According to HLE17, SnGe8Pb3 [Pmm2] (at 1.5 GPa) has a density of states within about 0.4 eV of the Fermi level of 0.137 states/eV per atom.

According to HSE06 hybrid DFT, Yb3LuCo8 [P-4m2] has a density of states within about 0.4 eV of the Fermi level of 0.329 states/eV per atom, a spin polarisation near the Fermi level of -41.31 % and a largest spin moment on one atom of 1.850 μB.

According to WC, RuMoCr [Imma] has a density of states within about 0.4 eV of the Fermi level of 0.792 states/eV per atom.

At the WC level, CuNiRuTi3 [P4mm] shows a density of states within about 0.4 eV of the Fermi level of 1.060 states/eV per atom.

According to DFT (PBEsol), AgSrI6 [P-1] has a density of states within about 0.4 eV of the Fermi level of 0.373 states/eV per atom, a shear modulus (Hill average) of 3.77 GPa, a Young's modulus (Hill average) of 9.95 GPa, a highest zone-centre vibration of the computed cell of 162.2 cm⁻¹, a Poisson's ratio (Hill average) of 0.319 and a longitudinal speed of sound in a polycrystal of 1.745 km/s.

At the HISS level, Al6Pt3Nb2Ta [Cmmm] shows a density of states within about 0.4 eV of the Fermi level of 0.338 states/eV per atom.

At the DFT-LDA level, Mo2Ti2S5Te3 [P3m1] (uniaxial strain ε = +1.5% along [1-100]) shows a density of states within about 0.4 eV of the Fermi level of 0.481 states/eV per atom.

According to HSE06 hybrid DFT, Y4AsBi2Sb [Cmmm] has a density of states within about 0.4 eV of the Fermi level of 0.099 states/eV per atom, a highest zone-centre vibration of the computed cell of 195.8 cm⁻¹ and an energy of mixing from Y4AsSb3 and Y4AsBi3 in the Cmmm structure of 10.49 meV/atom.

According to DFT-LDA, Ir6Hf3InMg2 [Immm] has a density of states within about 0.4 eV of the Fermi level of 0.275 states/eV per atom.

At the HSE06 hybrid DFT level, NiIr5 [P4/mmm] shows a density of states within about 0.4 eV of the Fermi level of 0.676 states/eV per atom.

At the r2SCAN+D3(BJ) level, 4Hb-TaS2 [P63/mmc] shows a density of states within about 0.4 eV of the Fermi level of 0.505 states/eV per atom.

According to r2SCAN meta-GGA, HfZrB4 [Pmmm] (1 + 1 superlattice) has a density of states within about 0.4 eV of the Fermi level of 0.094 states/eV per atom, a Drude plasma energy (mean over directions) of 4.680 eV and a resistivity times mean free path, ρλ (mean over directions) of 22.17 10⁻¹⁶ Ω m².

According to BEEF-vdW, SrZnIn [C2/m] has a density of states within about 0.4 eV of the Fermi level of 0.538 states/eV per atom.

At the DFT-LDA level, RhPt2Zr2Y [I4mm] shows a density of states within about 0.4 eV of the Fermi level of 0.812 states/eV per atom.

At the BEEF-vdW level, Sr9Te2Se [C2/m] shows a density of states within about 0.4 eV of the Fermi level of 0.927 states/eV per atom.

According to DFT (PBEsol), In3Sc6P2N [C2/m] has a density of states within about 0.4 eV of the Fermi level of 0.521 states/eV per atom, a shear modulus (Hill average) of 43.67 GPa, a Young's modulus (Hill average) of 110.8 GPa, a highest zone-centre vibration of the computed cell of 408.0 cm⁻¹, an energy of mixing from Sc2InN and Sc2InP in the R-3m structure of 38.99 meV/atom and a Poisson's ratio (Hill average) of 0.269.

According to SOGGA, Co4La2B2SiGe [Amm2] has a density of states within about 0.4 eV of the Fermi level of 0.559 states/eV per atom and an energy of mixing from LaCo2BGe and LaCo2BSi in the I4mm structure of 1.386 meV/atom.

At the r2SCAN+rVV10 level, CrSe2 [Pa-3] (in the unit cell of CrS2) shows a density of states within about 0.4 eV of the Fermi level of 0.231 states/eV per atom, a spin polarisation near the Fermi level of -34.52 % and a largest spin moment on one atom of 2.423 μB.

At the PBEsol+SOC level, ZnHf [Pm-3m] shows a density of states within about 0.4 eV of the Fermi level of 0.458 states/eV per atom.

At the DFT (PBEsol) level, Ti2Si2O7 [C2/m] shows a density of states within about 0.4 eV of the Fermi level of 0.464 states/eV per atom, a spin polarisation near the Fermi level of 58.18 % and a largest spin moment on one atom of 0.677 μB.

At the DFT (PBEsol) level, BiSc6SbPS3 [C2] shows a density of states within about 0.4 eV of the Fermi level of 0.427 states/eV per atom, a shear modulus (Hill average) of 51.35 GPa, a Young's modulus (Hill average) of 128.7 GPa, a highest zone-centre vibration of the computed cell of 323.9 cm⁻¹, an energy of mixing from Sc6Bi2PS3 and Sc6Sb2PS3 in the C2/m structure of 0.719 meV/atom and a Poisson's ratio (Hill average) of 0.253.

According to TM, Mg6Ni3RhCo2 [Immm] has a density of states within about 0.4 eV of the Fermi level of 0.719 states/eV per atom.

At the vdW-DF2 level, InAg6 [C2/m] shows a density of states within about 0.4 eV of the Fermi level of 0.304 states/eV per atom.

According to DFT-LDA, La6Ti3O2 [I4/mmm] has a density of states within about 0.4 eV of the Fermi level of 1.259 states/eV per atom.

According to BEEF-vdW, V4TeSe [Imma] has a density of states within about 0.4 eV of the Fermi level of 0.874 states/eV per atom and an energy of mixing from V2Se and V2Te in the P4/nmm structure of -3.014 meV/atom.

At the PBEsol+U level, Al2ZnPdEu [Fmm2] shows a density of states within about 0.4 eV of the Fermi level of 0.565 states/eV per atom, a spin polarisation near the Fermi level of 6.69 % and a largest spin moment on one atom of 6.708 μB.

According to DFT-LDA, NbTiC [Cm] has a density of states within about 0.4 eV of the Fermi level of 0.735 states/eV per atom.

At the HSE06 hybrid DFT level, Ga6Sb3Se2S [C2/m] shows a density of states within about 0.4 eV of the Fermi level of 0.309 states/eV per atom.

According to WC, Co5Fe [P-62m] has a density of states within about 0.4 eV of the Fermi level of 1.349 states/eV per atom, a spin polarisation near the Fermi level of -22.71 % and a largest spin moment on one atom of 2.347 μB.

According to r2SCAN meta-GGA, SrPt4Ag [F-43m] has a density of states within about 0.4 eV of the Fermi level of 0.528 states/eV per atom and a highest zone-centre vibration of the computed cell of 222.8 cm⁻¹.

At the optB88-vdW level, RhWO4 [Cmmm] (in the unit cell of WCrO4) shows a density of states within about 0.4 eV of the Fermi level of 0.232 states/eV per atom.

At the optB88-vdW level, HfZr2Ir6Pt3 [C2/m] shows a density of states within about 0.4 eV of the Fermi level of 0.577 states/eV per atom and an energy of mixing from ZrIr2Pt and HfIr2Pt in the P4/mmm structure of -0.379 meV/atom.